Computed values

compound & case & functional & remark & result \\
\hline
Al2O3 (amorphous, clean surface) & etch step *AlBr + HBr(g) → *AlBr-Br + H (on 1 Br) (HBr splitting its H-Br bond; once the site has reacted with 1 HBr), initial Al coordination: O at 1.71, O at 1.79, O at 1.82, Br at 2.27 Å, lateral cell area 1.11 nm² & HSE06-D3(BJ)//r2SCAN+rVV10 & not checked against measurements; one patch of a glass that a learned potential made; other bonds change too & ΔE of the same dissociation, separated reactants to lowest-energy product found, bonding not necessarily as in the equation -0.42 eV \\
clean (010) surface of orthorhombic NiSi (Pnma setting with b < a and b < c) & etch step CH3F(g) → CH3 (on 2 Ni) + F (on 1 Si) (CH3F breaking its C-F bond), lateral cell area of 1.13 nm² & rev-vdW-DF2//r2SCAN+rVV10 & not checked against measurements; the surface is metastable, as it has a lower form & reaction energy ΔE for the same dissociation step (most stable product found relative to the isolated reactants, possibly bonded differently than in the equation) -3.14 eV \\
amorphous HfO2 film surface carrying 6.7 fluorine atoms per nm² & etch step *HfF5 + HF(g) → *HfF5-F + H (on 1 O) (HF splitting its H-F bond), at a site where one Hf atom starts bonded to F at 1.89, F at 2.06, F at 2.09, F at 2.15, F at 2.16, O at 1.96 Å, 1.19 nm² cell & r2SCAN+rVV10 & not checked against measurements; an adsorbed atom ends beneath the surface; one patch of a glass that a learned potential made; one site of one small amorphous model; the surface is metastable, as it has a lower form & reaction energy ΔE for the same dissociation step (most stable product found relative to the isolated reactants, possibly bonded differently than in the equation) -0.89 eV \\
pristine β-Si3N4(10-10) & etch step HBr(g) → Br (on 1 Si) + H (on 1 N) (HBr splitting its H-Br bond, starting over Si and N), periodic slab with a lateral area of 1.32 nm² & RPBE//r2SCAN+rVV10 & not checked against measurements; other bonds change too & ΔE of the same dissociation, separated reactants to lowest-energy product found, bonding not necessarily as in the equation -3.60 eV \\